Calculated properties

compound & symmetry & method & remark & result \\
\hline
ordered Cs$_3$Ta$_{0.5}$Nb$_{0.5}$Se$_4$ & P$\bar{4}$3m, no. 215 & DFT-HSE06 & - & theoretical smallest direct gap 2.944 eV; median energy of the optical transitions 6.675 eV \\
ordered Cs$_3$OCl$_{0.5}$Br$_{0.5}$ & Cmmm, no. 65 & WC & doubtful: it includes the strain energy of another functional's geometry & formation energy -1.40 eV/atom \\
CoCu2Al4 & C2/m & DFT-PBEsol & - & volume 13.2 Å³/atom \\
NbCo4Al5 & P4/mmm & PET-OMat-S (machine-learned potential) & - & bulk modulus 167 GPa \\